DFT results

Task: estimate the RPBE-D3//r²SCAN+rVV10 result for AlEt3 adsorbed on hydroxylated monoclinic HfO2(001), with 7.6 bridging OH per nm² (0.95 intact molecules per nm²) (remark: not checked against measurements; counts from the monomer, though the vapour can be largely dimers).
Answer: E_slab+ads − E_slab − E_ads,free -1.61 eV

Task: estimate the HSE06-D3(BJ)//r²SCAN+rVV10 result for the reaction O-H* + BCl3 + H2O → O-BCl2* + HCl + H2O (first ligand exchange) on α-cristobalite SiO₂(101) surface with 4.9 single silanol groups/nm² (in-plane supercell area of 1.63 nm²) (remark: r2SCAN+rVV10 missed its lab check on barriers).
Answer: activation energy barrier relative to an intermediate state 0.56 eV, ΔE‡ relative to separated reactants -1.42 eV, reverse barrier, transition-state energy minus that of an intermediate 0.48 eV and overall E_a (max. rise from any state to a later state, incl. desorption) 1.30 eV

Task: estimate the ωB97M-V/SMD//B3LYP-D4 result for oxidation of the Si-Si bond of cluster-model SiGe, SiF₃-Si(SiH₃)₂GeH₃, by peracetic acid (PAA) in water (3 additional explicit water molecules, 1 M etchant, stepwise oxidation) (remark: this method missed its lab check).
Answer: ΔE‡_elec(gas) contribution to ΔG‡ (25 °C) 26.2 kJ mol⁻¹, continuum solvation correction ΔΔG_solv to the free-energy barrier at 25 °C -44.5 kJ mol⁻¹, ZPE correction to the activation free energy at 25 °C 2.3 kJ mol⁻¹, finite-temperature enthalpy correction to the Gibbs free energy barrier (without ZPVE) at 25 °C -0.3 kJ mol⁻¹ and activation entropy term −TΔS‡ at 25 °C 59.1 kJ mol⁻¹